First-principles data

With r2SCAN meta-GGA, we obtain for CaYIrGa (Amm2) a Bader volume averaged over Ca sites of 14.5 Å3, a Bader volume averaged over Y sites of 17.4 Å3, a Bader volume averaged over Ir sites of 34.2 Å3 and a Bader volume averaged over Ga sites of 26.6 Å3.

With r2SCAN meta-GGA, we obtain for Sc2CrC3 (#55) a Bader volume averaged over Sc sites of 9.5 Å3, a Bader volume averaged over Cr sites of 9.3 Å3 and a Bader volume averaged over C sites of 12.8 Å3.

With r2SCAN meta-GGA, we obtain for La4PtGa (#11) a Bader volume averaged over La sites of 29.3 Å3, a Bader volume averaged over Pt sites of 35.0 Å3 and a Bader volume averaged over Ga sites of 37.0 Å3.

With r2SCAN meta-GGA, we obtain for TiCrAlC (P63mc) a Bader volume averaged over Ti sites of 9.8 Å3, a Bader volume averaged over Cr sites of 11.3 Å3, a Bader volume averaged over Al sites of 17.9 Å3 and a Bader volume averaged over C sites of 11.0 Å3.